Relaxed structures from a DFT study of In on Zn's site next to Na on Zn's site in ZnO (P63mc)

They can include metastable forms and reference structures, such as a clean host or a free molecule. Learned potentials proposed many of the starting structures, and made any amorphous part.

A periodic cell (InNaO70Zn68), relaxed in HSE06:
140
Lattice="0 11.2562 -5.221 8.1234 -8.4421 -5.221 -8.1234 -8.4421 -5.221" pbc="T T T"
O 0.002 -9.377 -13.697
O 0.007 -3.755 -13.685
Zn -3.239 -1.916 -13.072
Zn -0.035 -7.533 -13.014
Zn -1.608 -4.712 -13.047
Zn 1.624 -4.65 -13.012
Zn -0.001 -1.87 -13.049
Zn 3.245 -1.879 -13.05
O -0.005 -13.099 -11.075
O -1.61 -10.316 -11.097
O 1.622 -10.31 -11.073
O -3.244 -7.479 -11.093
O -0.002 -7.509 -11.055
O 3.245 -7.504 -11.077
O -1.607 -4.701 -11.069
O 1.625 -4.691 -11.051
O -3.221 -1.902 -11.074
O 0.011 -1.883 -11.068
O 3.24 -1.886 -11.071
O -1.593 0.925 -11.068
O 1.631 0.925 -11.064
O 4.845 0.924 -11.072
O -4.799 0.893 -10.917
In -6.502 1.879 -10.5
Zn -0.049 -14.943 -10.441
Zn -1.642 -12.172 -10.44
Zn 1.622 -12.177 -10.442
Zn -0.005 -9.388 -10.426
Zn -1.628 -6.57 -10.421
Zn 1.625 -6.572 -10.438
Zn -3.235 -3.772 -10.449
Zn -0.003 -3.749 -10.43
Zn 3.249 -3.749 -10.423
Zn -4.844 -1.007 -10.439
Zn -1.614 -0.946 -10.446
Zn 1.626 -0.944 -10.427
Zn 4.854 -0.948 -10.437
Zn -3.178 1.884 -10.433
Zn 0.018 1.874 -10.442
Zn 3.232 1.883 -10.438
Zn 6.425 1.885 -10.447
O -1.616 -12.199 -8.458
O 1.628 -12.203 -8.46
O 0.052 -9.378 -8.455
O 3.244 -9.376 -8.465
O -3.047 -9.263 -8.527
O 1.629 -6.564 -8.462
O 4.865 -6.563 -8.467
O -4.862 -6.54 -8.462
O -6.502 -3.744 -8.469
O -3.243 -3.746 -8.463
O 0.007 -3.732 -8.453
O 6.487 -3.735 -8.478
O -1.621 -0.941 -8.457
O 4.863 -0.936 -8.457
O 0 1.859 -8.457
O 3.246 1.874 -8.46
O 6.51 1.86 -8.474
O 1.602 4.641 -8.464
O 4.905 4.634 -8.469
O -4.88 4.684 -8.466
O -1.636 4.681 -8.465
O -1.593 -6.52 -8.448
O 3.249 -3.74 -8.446
O -4.876 -0.953 -8.446
O 1.632 -0.936 -8.445
O -6.515 1.884 -8.417
O -3.238 1.881 -8.44
Na -4.816 -10.354 -7.927
Zn 1.627 6.531 -7.852
Zn -1.594 -10.307 -7.842
Zn 1.64 -10.329 -7.826
Zn 4.844 -10.328 -7.836
Zn -3.223 -7.485 -7.844
Zn 0.002 -7.506 -7.837
Zn 3.246 -7.503 -7.835
Zn -4.871 -4.669 -7.845
Zn -1.614 -4.665 -7.824
Zn 1.623 -4.69 -7.843
Zn 4.875 -4.689 -7.846
Zn -6.503 -1.878 -7.831
Zn -3.241 -1.878 -7.833
Zn 0.008 -1.864 -7.817
Zn 3.247 -1.872 -7.79
Zn 6.489 -1.87 -7.845
Zn -4.84 0.915 -7.832
Zn -1.617 0.93 -7.83
Zn 1.629 0.938 -7.821
Zn 4.867 0.942 -7.842
Zn -0.016 3.733 -7.841
Zn -3.253 3.752 -7.828
Zn 3.251 3.757 -7.845
Zn -1.637 6.553 -7.847
O 3.252 -7.505 -5.851
O 6.509 -7.51 -5.857
O -6.505 -7.412 -5.87
O -4.874 -4.66 -5.857
O 1.61 -4.702 -5.871
O 4.896 -4.7 -5.874
O -3.253 -1.868 -5.851
O -0.009 3.756 -5.855
O 3.252 3.759 -5.855
O -1.654 6.554 -5.859
O -0.079 9.339 -5.875
O -3.254 -7.499 -5.842
O -0.001 -7.511 -5.849
O -1.63 -4.685 -5.839
O -0.004 -1.875 -5.835
O 3.247 -1.873 -5.804
O -1.628 0.94 -5.846
O 1.626 0.948 -5.838
O -3.265 3.749 -5.847
O 1.619 6.565 -5.85
Zn -1.616 -6.564 -5.231
Zn 1.624 -6.565 -5.222
Zn 4.87 -6.56 -5.225
Zn -4.832 -6.508 -5.224
Zn 0.008 -3.758 -5.23
Zn 3.251 -3.782 -5.227
Zn -3.244 -3.736 -5.224
Zn -4.879 -0.936 -5.225
Zn -1.63 -0.933 -5.228
Zn 1.617 -0.929 -5.17
Zn 4.897 -0.917 -5.222
Zn -3.255 1.873 -5.226
Zn -0.005 1.882 -5.231
Zn 3.259 1.882 -5.233
Zn -1.637 4.677 -5.234
Zn 1.622 4.681 -5.235
Zn -0.027 7.437 -5.232
O 3.255 -3.989 -3.311
O -3.26 -3.759 -3.24
O -0.013 -3.774 -3.239
O -1.685 -0.93 -3.244
O 1.464 -0.84 -3.214
O -0.04 1.93 -3.246
Zn -0.061 -1.889 -2.693
Zn 1.604 1.005 -2.692
Zn -1.632 0.944 -2.629
Zn -0.015 3.791 -2.618

A periodic cell (InNaO70Zn68), relaxed in DD-r2SCAN (23.1% exact exchange):
140
Lattice="0 11.1744 -5.1763 8.0644 -8.3808 -5.1763 -8.0644 -8.3808 -5.1763" pbc="T T T"
O 0.002 -9.31 -13.581
O 0.009 -3.729 -13.568
Zn -3.208 -1.905 -12.958
Zn -0.029 -7.478 -12.907
Zn -1.592 -4.68 -12.936
Zn 1.614 -4.622 -12.904
Zn 0.003 -1.859 -12.938
Zn 3.222 -1.868 -12.939
O -0.005 -13 -10.98
O -1.598 -10.24 -11.002
O 1.611 -10.234 -10.98
O 0 -7.455 -10.961
O 3.221 -7.45 -10.987
O -3.219 -7.425 -10.997
O -1.592 -4.67 -10.973
O 1.615 -4.66 -10.956
O -3.191 -1.893 -10.978
O 0.015 -1.871 -10.972
O 3.216 -1.875 -10.975
O -1.575 0.915 -10.971
O 1.622 0.916 -10.968
O 4.807 0.915 -10.976
O -4.756 0.882 -10.832
Zn -0.049 -14.831 -10.352
Zn -1.63 -12.081 -10.351
Zn 1.611 -12.086 -10.355
Zn -3.208 -3.749 -10.361
Zn -4.805 -1.005 -10.357
Zn -1.598 -0.941 -10.356
In -6.453 1.865 -10.434
Zn -3.15 1.869 -10.351
Zn 0.022 1.86 -10.352
Zn 6.376 1.87 -10.36
Zn -0.004 -9.32 -10.338
Zn -1.613 -6.525 -10.331
Zn 1.614 -6.527 -10.35
Zn 0 -3.724 -10.34
Zn 3.225 -3.724 -10.334
Zn 1.616 -0.938 -10.336
Zn 4.817 -0.943 -10.348
Zn 3.209 1.869 -10.347
O -3.019 -9.194 -8.452
O -1.6 -12.112 -8.384
O 1.618 -12.115 -8.388
O 0.054 -9.311 -8.382
O 3.22 -9.308 -8.393
O -4.823 -6.489 -8.39
O -1.579 -6.472 -8.373
O 1.618 -6.518 -8.389
O 4.829 -6.516 -8.395
O -6.454 -3.717 -8.397
O -3.216 -3.717 -8.39
O 0.009 -3.703 -8.378
O 3.226 -3.712 -8.372
O 6.439 -3.707 -8.407
O -4.839 -0.947 -8.378
O -1.606 -0.935 -8.382
O 1.623 -0.93 -8.369
O 4.827 -0.929 -8.382
O 0.003 1.843 -8.382
O 6.465 1.845 -8.402
O -6.466 1.869 -8.357
O -3.214 1.866 -8.372
O 3.223 1.861 -8.384
O -4.844 4.649 -8.393
O -1.624 4.644 -8.392
O 1.59 4.606 -8.39
O 4.873 4.598 -8.396
Na -4.773 -10.284 -7.871
Zn 1.63 -10.256 -7.758
Zn 4.807 -10.254 -7.769
Zn -1.578 -10.237 -7.773
Zn 0.003 -7.454 -7.77
Zn 3.224 -7.45 -7.768
Zn -3.199 -7.427 -7.775
Zn 1.612 -4.658 -7.778
Zn 4.841 -4.656 -7.782
Zn -4.834 -4.631 -7.78
Zn -1.6 -4.629 -7.757
Zn -6.455 -1.863 -7.768
Zn -3.217 -1.863 -7.769
Zn 6.443 -1.856 -7.78
Zn -4.807 0.909 -7.773
Zn -1.606 0.922 -7.765
Zn 4.834 0.936 -7.777
Zn -3.23 3.722 -7.764
Zn -0.016 3.704 -7.775
Zn 3.229 3.732 -7.78
Zn -1.628 6.502 -7.781
Zn 1.612 6.482 -7.784
Zn 3.224 -1.859 -7.72
Zn 0.011 -1.85 -7.746
Zn 1.619 0.93 -7.749
O 0.002 -7.457 -5.797
O 3.23 -7.451 -5.799
O 6.463 -7.456 -5.807
O -3.23 -7.444 -5.79
O -6.457 -7.347 -5.821
O -1.617 -4.65 -5.788
O 1.6 -4.669 -5.821
O 4.862 -4.666 -5.824
O -4.837 -4.622 -5.807
O -3.229 -1.853 -5.801
O 0 -1.86 -5.777
O -1.615 0.934 -5.796
O 1.615 0.937 -5.78
O -3.242 3.719 -5.798
O -0.008 3.728 -5.805
O 3.23 3.732 -5.804
O -1.645 6.503 -5.81
O 1.607 6.517 -5.799
O -0.086 9.266 -5.826
O 3.223 -1.859 -5.747
Zn -4.796 -6.457 -5.181
Zn -1.602 -6.516 -5.188
Zn 1.614 -6.517 -5.178
Zn 4.837 -6.512 -5.181
Zn 3.23 -3.756 -5.185
Zn -3.219 -3.706 -5.18
Zn 0.011 -3.732 -5.186
Zn -4.843 -0.928 -5.183
Zn -1.618 -0.926 -5.184
Zn 4.862 -0.91 -5.179
Zn -3.232 1.857 -5.184
Zn -0.005 1.868 -5.187
Zn 3.238 1.869 -5.19
Zn -1.626 4.641 -5.192
Zn 1.611 4.646 -5.193
Zn -0.03 7.381 -5.19
Zn 1.608 -0.923 -5.112
O 3.234 -3.966 -3.281
O -0.014 -3.751 -3.211
O -3.237 -3.733 -3.211
O -1.675 -0.924 -3.216
O 1.455 -0.834 -3.165
O -0.04 1.918 -3.218
Zn -0.067 -1.882 -2.671
Zn 1.595 1.008 -2.668
Zn -1.619 0.937 -2.608
Zn -0.015 3.766 -2.597

A periodic cell (InNaO70Zn68), relaxed in r2SCAN:
140
Lattice="0 11.2083 -5.2113 8.0889 -8.4062 -5.2113 -8.0889 -8.4062 -5.2113" pbc="T T T"
O 0.003 -9.339 -13.675
O 0.009 -3.74 -13.662
Zn -0.031 -7.502 -12.989
Zn -1.596 -4.695 -13.02
Zn 1.619 -4.633 -12.986
Zn -3.219 -1.912 -13.044
Zn 0.002 -1.865 -13.022
Zn 3.232 -1.873 -13.023
O -0.005 -13.038 -11.057
O -1.604 -10.271 -11.08
O 1.616 -10.265 -11.057
O 3.232 -7.473 -11.062
O -3.229 -7.447 -11.076
O -1.597 -4.684 -11.05
O -3.2 -1.899 -11.057
O 3.225 -1.881 -11.052
O 4.82 0.917 -11.053
O -0.001 -7.478 -11.036
O 1.62 -4.673 -11.031
O 0.015 -1.877 -11.05
O -1.58 0.918 -11.05
O 1.626 0.918 -11.045
O -4.763 0.88 -10.91
In -6.474 1.871 -10.495
Zn -0.051 -14.875 -10.419
Zn -1.636 -12.117 -10.418
Zn 1.616 -12.123 -10.421
Zn -0.005 -9.35 -10.404
Zn -1.62 -6.546 -10.397
Zn 1.619 -6.547 -10.418
Zn -3.218 -3.761 -10.428
Zn -0.001 -3.735 -10.407
Zn 3.235 -3.735 -10.4
Zn -4.82 -1.01 -10.422
Zn -1.604 -0.944 -10.423
Zn 1.621 -0.941 -10.402
Zn 4.831 -0.946 -10.415
Zn -3.157 1.876 -10.416
Zn 0.022 1.866 -10.42
Zn 3.218 1.876 -10.415
Zn 6.393 1.877 -10.426
O 3.23 -9.336 -8.452
O -3.026 -9.22 -8.515
O 4.844 -6.536 -8.454
O -6.474 -3.728 -8.457
O -3.226 -3.729 -8.451
O 6.459 -3.717 -8.467
O 6.485 1.85 -8.462
O 1.594 4.618 -8.451
O 4.889 4.61 -8.456
O -4.858 4.663 -8.453
O -1.629 4.658 -8.453
O 1.623 -12.153 -8.447
O -1.606 -12.148 -8.443
O 0.055 -9.34 -8.441
O -4.836 -6.509 -8.45
O -1.583 -6.49 -8.432
O 1.623 -6.537 -8.449
O 0.01 -3.713 -8.439
O 3.236 -3.722 -8.431
O -4.854 -0.951 -8.436
O -1.611 -0.938 -8.443
O 1.628 -0.932 -8.429
O 4.841 -0.932 -8.442
O 0.003 1.848 -8.443
O -6.485 1.875 -8.403
O -3.223 1.872 -8.43
O 3.232 1.867 -8.445
Na -4.787 -10.315 -7.92
Zn -1.583 -10.267 -7.824
Zn 1.636 -10.288 -7.807
Zn 4.821 -10.286 -7.818
Zn 0.003 -7.477 -7.821
Zn 3.233 -7.472 -7.818
Zn -3.208 -7.449 -7.825
Zn 1.617 -4.672 -7.83
Zn 4.856 -4.67 -7.832
Zn -4.849 -4.644 -7.829
Zn -1.604 -4.641 -7.806
Zn -6.475 -1.869 -7.816
Zn -3.226 -1.869 -7.818
Zn 0.011 -1.854 -7.797
Zn 3.233 -1.864 -7.768
Zn 6.463 -1.861 -7.83
Zn -4.82 0.91 -7.819
Zn -1.61 0.925 -7.814
Zn 1.624 0.933 -7.8
Zn 4.848 0.94 -7.827
Zn -3.24 3.734 -7.812
Zn -0.017 3.714 -7.825
Zn 3.239 3.744 -7.83
Zn -1.632 6.522 -7.831
Zn 1.618 6.501 -7.835
O -6.476 -7.361 -5.867
O 1.605 -4.683 -5.864
O 4.877 -4.681 -5.867
O -4.851 -4.634 -5.85
O -1.651 6.522 -5.852
O -0.094 9.289 -5.872
O -3.239 -7.466 -5.834
O 0.002 -7.48 -5.841
O 3.239 -7.473 -5.842
O 6.482 -7.478 -5.85
O -1.621 -4.664 -5.83
O -3.238 -1.859 -5.843
O 0.001 -1.866 -5.822
O 3.233 -1.865 -5.789
O -1.619 0.936 -5.839
O 1.62 0.94 -5.824
O -3.252 3.73 -5.839
O -0.008 3.739 -5.848
O 3.239 3.744 -5.847
O 1.612 6.536 -5.843
Zn -4.808 -6.475 -5.212
Zn -1.606 -6.536 -5.221
Zn 1.619 -6.536 -5.211
Zn 4.852 -6.532 -5.213
Zn 3.239 -3.768 -5.22
Zn -3.228 -3.718 -5.212
Zn 0.011 -3.743 -5.218
Zn -4.858 -0.932 -5.214
Zn -1.622 -0.929 -5.216
Zn 4.877 -0.912 -5.213
Zn -3.241 1.862 -5.215
Zn -0.004 1.873 -5.219
Zn 3.247 1.874 -5.222
Zn -1.631 4.654 -5.224
Zn 1.616 4.659 -5.225
Zn -0.03 7.4 -5.221
Zn 1.612 -0.925 -5.147
O 3.244 -3.981 -3.309
O -0.013 -3.763 -3.236
O -3.247 -3.744 -3.236
O -1.681 -0.926 -3.241
O 1.458 -0.836 -3.195
O -0.042 1.925 -3.243
Zn -0.066 -1.887 -2.687
Zn 1.599 1.011 -2.685
Zn -1.624 0.939 -2.623
Zn -0.015 3.779 -2.611
